Simulation summary

## quaternary Heusler MnRhCoSn (space group F-43m), (110) surface, 6.4 Å film
PBEsol results
⟨dNN⟩: 2.522 Å
slab thickness d between the centres of the outermost atoms: 4.734 Å
closest atom–atom distance: 2.401 Å

## Ca6S5(010) slab (space group C2/m), film 6.0 angstroms in thickness
PBEsol results
surface energy per unit area: 1.04 J/m²